According to rev-vdW-DF2, the reaction CH3C(O)2CHC(CH3)O* → acac* + O* on Ir(100) (acac: acetylacetonate) has a dTS(C-O), breaking bond of 1.93 angstrom, a magnitude of the TS imaginary frequency with the slab atoms held fixed of 202 cm⁻¹, a q_Bader(ads) at the TS of -1.36 e and a zero-point energy contribution to the forward activation barrier of -0.04 eV.
According to rev-vdW-DF2, the reaction HCOOH* → HCO* + OH* on Ru(10-15) precovered with 1.2 dmbd per nm² (1.69 nm² cell, dmbd: 2,3-dimethylbutadiene) has a dTS(C-O), breaking bond of 2.00 angstrom, a magnitude of the TS imaginary frequency with the slab atoms held fixed of 221 cm⁻¹, a q_Bader(ads) at the TS of -0.72 e and a zero-point energy contribution to the forward activation barrier of -0.07 eV.
At the rev-vdW-DF2 level, HCOOH(a) → HCO(a) + OH(a) on Mo(110) precovered with 3.6 × 10¹⁴ PF3/cm² (1.12 nm² cell) shows a dTS(C-O), breaking bond of 1.78 angstrom, a magnitude of the TS imaginary frequency with the slab atoms held fixed of 359 cm⁻¹, a q_Bader(ads) at the TS of -1.06 e and a zero-point energy contribution to the forward activation barrier of -0.08 eV.
At the rev-vdW-DF2 level, CH3N(CH3)CH2C(CH3)O_ads → CH3CCH2N(CH3)CH3_ads + O_ads on aluminum-terminated NiAl(100) shows a dTS(C-O), breaking bond of 2.14 angstrom, a magnitude of the TS imaginary frequency with the slab atoms held fixed of 341 cm⁻¹, a q_Bader(ads) at the TS of -2.10 e and a zero-point energy contribution to the forward activation barrier of -0.07 eV.
At the rev-vdW-DF2 level, the loss of one O atom from adsorbed CCO to the Rh(211) surface, leaving C2* and O*, at a CHC precoverage of 3.7 per nm² (1.07 nm² cell) (remark: the barrier may be too high, as the path starts above the reactants' lowest state; the layer rearranges into a higher form than its reference, and a lower one may exist) shows a dTS(C-O), breaking bond of 2.13 angstrom, a magnitude of the TS imaginary frequency with the slab atoms held fixed of 316 cm⁻¹, a q_Bader(ads) at the TS of -1.18 e and a zero-point energy contribution to the forward activation barrier of -0.06 eV.
At the rev-vdW-DF2 level, the reaction HCO* → CH* + O* on Si/Ti-terminated Ti5Si3(0001) (remark: the program warned about an electronic state) shows a dTS(C-O), breaking bond of 1.84 angstrom, a magnitude of the TS imaginary frequency with the slab atoms held fixed of 432 cm⁻¹, a q_Bader(ads) at the TS of -2.00 e and a zero-point energy contribution to the forward activation barrier of -0.06 eV.